Computed values

Ir(111), with a quarter layer of O in fcc hollows (2×2), surface Ir atom (bonded to 9 Ir, and to O of the adsorbate; 1.2 Å below the adsorbate-free surface's top heavy atom) beside intact adsorbed H2O2, coverage 0.98 per nm²
functional: r²SCAN on r²SCAN+rVV10 geometries
remark: at best metastable, as a reacted form is lower
net Bader charge of the iridium atom in the ground state: 0.11 e
q_Bader(Ir) with the core hole (hole charge included): -0.06 e

single Ir atom on suspended single-layer 1T-PtSe₂ with one V_Se in the top face, where it lands from above
functional: r²SCAN+rVV10
net Bader charge of Ir: 0.13 e
local magnetic moment on the Ir atom from Hirshfeld partitioning: 1.00 Bohr magnetons
spin moment of the whole cell (N↑ − N↓): 1 Bohr magnetons
nearest-neighbour Ir–Pt distance: 2.52 Å

one Ir atom adsorbed on free-standing monolayer h-BN perforated by a six-atom (one-ring) hole, where it lands
functional: r²SCAN+rVV10
net Bader charge of Ir: -0.07 e
local magnetic moment on the Ir atom from Hirshfeld partitioning: 0.94 Bohr magnetons
spin moment of the whole cell (N↑ − N↓): 1 Bohr magnetons
nearest-neighbour Ir–B distance: 1.94 Å

added Ir atom in a-Si₃N₄, charge +3, mean over cells' lowest sites
functional: r2SCAN
remark: a learned potential made the glass; charge or spin leaves the guest in some cells; an electronic state is unsure; the guest binds to a flaw of the glass in some cells
net Bader charge of Ir: 0.87 e
spin moment of the whole cell (N↑ − N↓): 0 Bohr magnetons

Ir_Pd substitutional defect in amorphous Pd₈₀Si₂₀, mean over sites
functional: r2SCAN
remark: a learned potential made the glass
net Bader charge of Ir: -0.79 e
Bader atomic volume of Ir: 18.4 Å3
Ir magnetic moment: 0.0 Bohr magnetons
d_min(Ir–X), X = any neighbouring atom: 2.34 Å